Calculated properties

Task: estimate the rev-vdW-DF2 result for the reaction Al(CH3)(Cp)* → Al(Cp)* + CH3* on Al-terminated NiAl(100) (remark: the saddle is mainly another motion than the bond's breaking).
Answer: TS Al···C distance (bond cleavage) 3.58 Å, abs(ν_imag) at the TS, rigid slab 142 cm⁻¹, net Bader charge on the adsorbate in the activated complex -3.23 e and ZPE correction to E_a,fwd -0.03 eV

Q: What does rev-vdW-DF2 give for Al(CH3)F* → AlF* + CH3* on Al-terminated Ni2Al3(10-11) (remark: the barrier may be too low, as DFT didn't follow the whole path)?
A: The TS Al···C distance (bond cleavage) is 2.53 Å, the abs(ν_imag) at the TS, rigid slab is 62 cm⁻¹, the net Bader charge on the adsorbate in the activated complex is -0.76 e and the ZPE correction to E_a,fwd is -0.02 eV.

Task: estimate the rev-vdW-DF2 result for the reaction Al(C2H5)3* → Al(C2H5)2* + C2H5* on Al-terminated RuAl(100) precovered with 1.9 chd per nm² (1.61 nm² cell, chd: 1,3-cyclohexadiene) (remark: the barrier may be too high, as the path starts above the reactants' lowest state).
Answer: TS Al···C distance (bond cleavage) 2.58 Å, abs(ν_imag) at the TS, rigid slab 58 cm⁻¹, net Bader charge on the adsorbate in the activated complex -1.01 e and ZPE correction to E_a,fwd -0.04 eV

Task: estimate the rev-vdW-DF2 result for the reaction Al(CH3)(Cp)* → Al(Cp)* + CH3* on Al/Cu-terminated θ-CuAl2(101).
Answer: TS Al···C distance (bond cleavage) 2.12 Å, abs(ν_imag) at the TS, rigid slab 46 cm⁻¹, net Bader charge on the adsorbate in the activated complex 0.23 e and ZPE correction to E_a,fwd -0.01 eV

Q: What does rev-vdW-DF2 give for the reaction Al(C2H5)2(Cp)* → Al(C2H5)2* + (Cp)* on Al-terminated D023-ZrAl3(110) (remark: a reactant or product has no intact minimum)?
A: The TS Al···C distance (bond cleavage) is 2.62 Å, the abs(ν_imag) at the TS, rigid slab is 72 cm⁻¹, the net Bader charge on the adsorbate in the activated complex is -0.72 e and the ZPE correction to E_a,fwd is -0.01 eV.